| compound | space group | system | theory | result |
|---|---|---|---|---|
| Rh4Ni3 | Cm | - | r2SCAN | magnetic moment per atom 0.59 Bohr magnetons per atom |
| mu-Nb6Co7 | R-3m | at 15 GPa | r2SCAN | volume change -8.139 % |